Computed values

According to r²SCAN, orthorhombic Zn2Pd2La3Si4 (space group No. 71) has an interband ε2 (3 eV) of 14 and an interband ε2 (5 eV) of 8.0. According to r²SCAN, Au3InGa7 (space group R-3c) has an interband ε2 (0.5 eV) of 133, an interband ε2 (0.75 eV) of 93, an interband ε2 (1 eV) of 64, an interband ε2 (1.25 eV) of 53, an interband ε2 (1.5 eV) of 52 and an interband ε2 (2 eV) of 32. According to r²SCAN, tetragonal In2Pd9Te (space group No. 123) has an interband ε2 (3 eV) of 11 and an interband ε2 (5 eV) of 5.3. At the r²SCAN level, monoclinic NiCoSb4 (space group No. 10) shows an interband ε2 (0.5 eV) of 18, an interband ε2 (0.75 eV) of 17, an interband ε2 (1 eV) of 21, an interband ε2 (1.25 eV) of 23, an interband ε2 (1.5 eV) of 24 and an interband ε2 (2 eV) of 33. At the r²SCAN level, tetragonal IrNi2ScB (space group No. 123) shows an interband ε2 (0.5 eV) of 43, an interband ε2 (0.75 eV) of 24, an interband ε2 (1 eV) of 19, an interband ε2 (1.25 eV) of 23, an interband ε2 (1.5 eV) of 18 and an interband ε2 (2 eV) of 23. At the r²SCAN level, tetragonal GaIn10Mg4 (space group No. 87) shows an interband ε2 (0.5 eV) of 162, an interband ε2 (0.75 eV) of 110, an interband ε2 (1 eV) of 68, an interband ε2 (1.25 eV) of 42, an interband ε2 (1.5 eV) of 27 and an interband ε2 (2 eV) of 15. According to r²SCAN, Y2AlSnC (space group P4/mmm) has an interband ε2 (3 eV) of 13 and an interband ε2 (5 eV) of 7.0. According to r²SCAN, monoclinic Al3Zn2Ag2 (space group No. 14) has an interband ε2 (3 eV) of 10 and an interband ε2 (5 eV) of 2.7. According to r²SCAN, cubic GaIr2Mg3 (space group No. 227) has an interband ε2 (3 eV) of 15 and an interband ε2 (5 eV) of 7.7. At the r²SCAN level, Ni8ZnGe2 (space group C2/m) shows an interband ε2 (0.5 eV) of 91, an interband ε2 (0.75 eV) of 57, an interband ε2 (1 eV) of 39, an interband ε2 (1.25 eV) of 32, an interband ε2 (1.5 eV) of 25 and an interband ε2 (2 eV) of 15. At the r²SCAN level, cubic GaCuPtTi (space group No. 216) shows an interband ε2 (0.5 eV) of 0.04, an interband ε2 (0.75 eV) of 0.08, an interband ε2 (1 eV) of 6.4, an interband ε2 (1.25 eV) of 48, an interband ε2 (1.5 eV) of 43 and an interband ε2 (2 eV) of 19. At the r²SCAN level, orthorhombic trinickel phosphide (space group No. 63) shows an interband ε2 (3 eV) of 12 and an interband ε2 (5 eV) of 7.0. According to r²SCAN, tetragonal RuCr4V5 (space group No. 123) has an interband ε2 (0.5 eV) of 45, an interband ε2 (0.75 eV) of 24, an interband ε2 (1 eV) of 20, an interband ε2 (1.25 eV) of 20, an interband ε2 (1.5 eV) of 23 and an interband ε2 (2 eV) of 32. At the r2SCAN+rVV10 level, hexagonal AuPdSr2Sb2 (space group No. 187) shows an interband ε2 (0.5 eV) of 1.2, an interband ε2 (0.75 eV) of 17, an interband ε2 (1 eV) of 12, an interband ε2 (1.25 eV) of 7.4, an interband ε2 (1.5 eV) of 9.2 and an interband ε2 (2 eV) of 12. At the r2SCAN+rVV10 level, Y4Se3S2 (space group C2/m) shows an interband ε2 (3 eV) of 0.75 and an interband ε2 (5 eV) of 6.5. At the r²SCAN level, tetragonal Sn2Zn2Ba (space group No. 129) shows an interband ε2 (3 eV) of 18 and an interband ε2 (5 eV) of 5.3. According to r²SCAN, tetragonal SnLa2Ca (space group No. 123) has an interband ε2 (3 eV) of 11 and an interband ε2 (5 eV) of 7.6. According to r2SCAN+rVV10, trigonal Ta2AgS4 (space group No. 156) has an interband ε2 (0.5 eV) of 0.12, an interband ε2 (0.75 eV) of 0.00, an interband ε2 (1 eV) of 0.01, an interband ε2 (1.25 eV) of 1.7, an interband ε2 (1.5 eV) of 4.0 and an interband ε2 (2 eV) of 3.7. At the r²SCAN level, Sc2InSe4 (space group Cmcm) shows an interband ε2 (3 eV) of 13 and an interband ε2 (5 eV) of 8.4. At the r²SCAN level, L21 InPd2Tm shows an interband ε2 (0.5 eV) of 57, an interband ε2 (0.75 eV) of 31, an interband ε2 (1 eV) of 33, an interband ε2 (1.25 eV) of 22, an interband ε2 (1.5 eV) of 10 and an interband ε2 (2 eV) of 4.5. According to r²SCAN, tetragonal ZnCuNb (space group No. 107) has an interband ε2 (3 eV) of 18 and an interband ε2 (5 eV) of 10. According to r²SCAN, CaNi4Sn12 (space group Im-3) has an interband ε2 (0.5 eV) of 130, an interband ε2 (0.75 eV) of 75, an interband ε2 (1 eV) of 57, an interband ε2 (1.25 eV) of 43, an interband ε2 (1.5 eV) of 39 and an interband ε2 (2 eV) of 30. According to r²SCAN, monoclinic In3Pt2Ca2 (space group No. 12) has an interband ε2 (3 eV) of 8.3 and an interband ε2 (5 eV) of 5.8. At the r²SCAN level, TiTaB4 (space group I-4m2) shows an interband ε2 (0.5 eV) of 84, an interband ε2 (0.75 eV) of 54, an interband ε2 (1 eV) of 41, an interband ε2 (1.25 eV) of 29, an interband ε2 (1.5 eV) of 20 and an interband ε2 (2 eV) of 11. According to r²SCAN, Ca2In5Bi (space group Pbam) has an interband ε2 (0.5 eV) of 144, an interband ε2 (0.75 eV) of 74, an interband ε2 (1 eV) of 50, an interband ε2 (1.25 eV) of 34, an interband ε2 (1.5 eV) of 26 and an interband ε2 (2 eV) of 15. According to r²SCAN, cubic GaAuAgSc (space group No. 216) has an interband ε2 (3 eV) of 9.0 and an interband ε2 (5 eV) of 8.8. According to r²SCAN, orthorhombic Zn2Cu3Ba (space group No. 63) has an interband ε2 (0.5 eV) of 78, an interband ε2 (0.75 eV) of 68, an interband ε2 (1 eV) of 44, an interband ε2 (1.25 eV) of 36, an interband ε2 (1.5 eV) of 28 and an interband ε2 (2 eV) of 15. According to r²SCAN, orthorhombic Ga2Cu5Sr (space group No. 71) has an interband ε2 (0.5 eV) of 90, an interband ε2 (0.75 eV) of 48, an interband ε2 (1 eV) of 42, an interband ε2 (1.25 eV) of 35, an interband ε2 (1.5 eV) of 24 and an interband ε2 (2 eV) of 7.7. At the r²SCAN level, tetragonal Pt3SrAs (space group No. 99) shows an interband ε2 (3 eV) of 9.7 and an interband ε2 (5 eV) of 5.7. At the r²SCAN level, Mg3Pt2Ag (space group P4/mmm) shows an interband ε2 (0.5 eV) of 84, an interband ε2 (0.75 eV) of 47, an interband ε2 (1 eV) of 31, an interband ε2 (1.25 eV) of 18, an interband ε2 (1.5 eV) of 17 and an interband ε2 (2 eV) of 11. At the r²SCAN level, Ca2Cu3AgSn4 (space group P-4m2) shows an interband ε2 (0.5 eV) of 51, an interband ε2 (0.75 eV) of 31, an interband ε2 (1 eV) of 18, an interband ε2 (1.25 eV) of 24, an interband ε2 (1.5 eV) of 18 and an interband ε2 (2 eV) of 7.6. At the r2SCAN+rVV10 level, rhombohedral La8Sb4AsTe3 (space group No. 166) shows an interband ε2 (0.5 eV) of 2.3, an interband ε2 (0.75 eV) of 0.79, an interband ε2 (1 eV) of 0.41, an interband ε2 (1.25 eV) of 0.32, an interband ε2 (1.5 eV) of 2.3 and an interband ε2 (2 eV) of 6.0.